The ligand transfer O* + NbF5 → O-NbF4* + F*, which hands F to a top Cu atom (originally bonded to 1 O) on (111)-oriented Cu2O with a clean surface (1.24 nm² cell) was studied in r2SCAN+rVV10 (remark: not checked against measurements; a higher saddle may lie on the way; a ligand has nearly transferred in the adsorbed state; a lower path may exist; a spin crossing wasn't calculated; a surface atom is also pulled from its site; an electron probably moves on adsorption; its electronic state is in doubt; much of the barrier may be the way back from a partly reacted state; other bonds change too; the surface has already gained unpaired spins), where its activation barrier (from the adsorbed state) equals 0.83 eV.
S on N's site in beta-Si3N4 (P63/m) (on the N site with 3 Si neighbours at a mean 1.73 Å, net spin 0 μB at charge +1 and 1 μB at charge 0) was studied in DD-r2SCAN (remark: one charge is never the lowest (negative U); such values missed their lab check), where its relaxation energy (charge +1, from the geometry of charge 0) equals 2.80 eV and its relaxation energy (charge 0, from the geometry of charge +1) equals 1.95 eV.